{"compound": "Co-Pd compound Co2Pd", "space_group": "#164", "method": "PBE", "ΔHf [eV atom⁻¹]": 0.1}
{"compound": "cubic O2Zr", "system": "pressure: 4 GPa", "method": "PBEsol", "lowest zone-centre optic mode frequency (negative when imaginary) [1/cm]": 263.3}
{"compound": "GeO6SnZn2", "space_group": "#146", "system": "+0.75% equibiaxial strain in (0001)", "method": "GLLB-SC", "harmonic mean of the directional hole effective masses [mₑ]": 2.962}
{"compound": "cobalt nickel silicide CoNi4Si10", "space_group": "#71", "system": "-2.4% equibiaxial strain in (001)", "method": "PBEsol", "average volume per atom [Å3/atom]": 12}
{"compound": "SeTeW", "space_group": "#187", "system": "+1% equibiaxial strain in (0001)", "method": "rev-vdW-DF2", "E_strain [meV per atom]": 2.569, "mean in-plane stress (negative in compression) [GPa]": 1.815}
{"compound": "O3SiSn", "space_group": "#221", "method": "revPBE", "harmonic mean of the directional hole effective masses [mₑ]": 0.418, "shear modulus (VRH average) [GPa]": 119.3, "modulus of elasticity (Hill average) [GPa]": 299.0, "stiffness matrix element C11 [GPa]": 272.4, "stiffness matrix element C12 [GPa]": 166.1}
{"compound": "iron palladium boride Fe7PdB4", "space_group": "#38", "system": "pressure: 2.5 GPa", "method": "optB86b-vdW", "net spin moment [μ_B/atom]": 1.1}
{"compound": "molybdenum tungsten oxide MoW2O9", "space_group": "#65", "system": "-1.5% [001] uniaxial strain", "method": "r²SCAN", "E_strain [meV per atom]": 6.450, "σ (uniaxial, tension positive) [GPa]": -9.459}